Formula  Symmetry  Functional  Result
C17H13NO3  P-1  r2SCAN+rVV10  C 2p orbital occupancy per atom 2.7; VBM-referenced center of mass of the occupied C 2p partial DOS -5.03 eV; H 1s orbital occupancy per atom 0.7; VBM-referenced center of mass of the occupied H 1s partial DOS -5.64 eV; O 2p orbital occupancy per atom 4.5; VBM-referenced center of mass of the occupied O 2p partial DOS -3.88 eV
copper rhodium fluoride Cu6RhF12  R-3  r2SCAN+U  Cu 3d orbital occupancy per atom 9.5; copper 3d band centre (filled states only, Fermi level at zero) -2.90 eV; Rh 4d orbital occupancy per atom 7.1; rhodium 4d band centre (filled states only, Fermi level at zero) -3.20 eV; F 2p orbital occupancy per atom 5.7; fluorine 2p band centre (filled states only, Fermi level at zero) -6.11 eV
tantalum vanadium boride Ta2VB2  P4/mbm  r²SCAN  Ta 5d orbital occupancy per atom 3.9; tantalum 5d band centre (filled states only, Fermi level at zero) -2.84 eV; V 3d orbital occupancy per atom 3.9; vanadium 3d band centre (filled states only, Fermi level at zero) -1.60 eV; B 2p orbital occupancy per atom 2.6; boron 2p band centre (filled states only, Fermi level at zero) -3.67 eV
CrP3O9  P2_1/c  r2SCAN+U  Cr 3d orbital occupancy per atom 4.0; VBM-referenced center of mass of the occupied Cr 3d partial DOS -2.07 eV; P 3p orbital occupancy per atom 1.1; VBM-referenced center of mass of the occupied P 3p partial DOS -6.42 eV; O 2p orbital occupancy per atom 4.9; VBM-referenced center of mass of the occupied O 2p partial DOS -3.80 eV
vanadium molybdenum germanide VMo2Ge  P4_2/mmc  r²SCAN  V 3d orbital occupancy per atom 4.0; vanadium 3d band centre (filled states only, Fermi level at zero) -1.83 eV; Mo 4d orbital occupancy per atom 5.3; molybdenum 4d band centre (filled states only, Fermi level at zero) -2.91 eV; Ge 4s orbital occupancy per atom 1.3; germanium 4s band centre (filled states only, Fermi level at zero) -10.13 eV
Sc2TiNiIr2Al3  Amm2  r²SCAN  Sc 3d orbital occupancy per atom 1.9; scandium 3d band centre (filled states only, Fermi level at zero) -2.29 eV; Ti 3d orbital occupancy per atom 2.8; titanium 3d band centre (filled states only, Fermi level at zero) -2.30 eV; Ni 3d orbital occupancy per atom 8.9; nickel 3d band centre (filled states only, Fermi level at zero) -2.24 eV
intermetallic Sr8CuZn2  P-1  r²SCAN  Cu 3d orbital occupancy per atom 9.9; VBM-referenced center of mass of the occupied Cu 3d partial DOS -3.08 eV; Zn 3d orbital occupancy per atom 10; VBM-referenced center of mass of the occupied Zn 3d partial DOS -7.33 eV
intermetallic La3Pd7Ga2  I4/mmm  r²SCAN  Ga 4s orbital occupancy per atom 1.2; gallium 4s band centre (filled states only, Fermi level at zero) -6.95 eV; Ga 4p orbital occupancy per atom 2.1; gallium 4p band centre (filled states only, Fermi level at zero) -2.87 eV
Y2Mg2Ag  I4/mmm  r²SCAN  Y 4d orbital occupancy per atom 2.3; yttrium 4d band centre (filled states only, Fermi level at zero) -1.56 eV; Ag 4d orbital occupancy per atom 9.7; silver 4d band centre (filled states only, Fermi level at zero) -5.34 eV
cesium lithium gallium sulfide Cs2Li3GaS4  Ibam  r²SCAN  Cs 5p orbital occupancy per atom 6.0; VBM-referenced center of mass of the occupied Cs 5p partial DOS -7.62 eV; Ga 4s orbital occupancy per atom 0.9; VBM-referenced center of mass of the occupied Ga 4s partial DOS -6.77 eV; Ga 4p orbital occupancy per atom 1.8; S 3p orbital occupancy per atom 5.1
Na2USe4  Cmmm  r2SCAN+rVV10  U 6d orbital occupancy per atom 2.9; U 5f orbital occupancy per atom 2.8; VBM-referenced center of mass of the occupied U 5f partial DOS -1.13 eV; Se 4p orbital occupancy per atom 4.5; VBM-referenced center of mass of the occupied Se 4p partial DOS -1.67 eV
CeIrAlH2  P63/mmc  r²SCAN  Ce 5d orbital occupancy per atom 2.1; cerium 5d band centre (filled states only, Fermi level at zero) -3.41 eV; Ce 4f orbital occupancy per atom 1.2; cerium 4f band centre (filled states only, Fermi level at zero) -0.44 eV; Ir 5d orbital occupancy per atom 8.0; iridium 5d band centre (filled states only, Fermi level at zero) -3.20 eV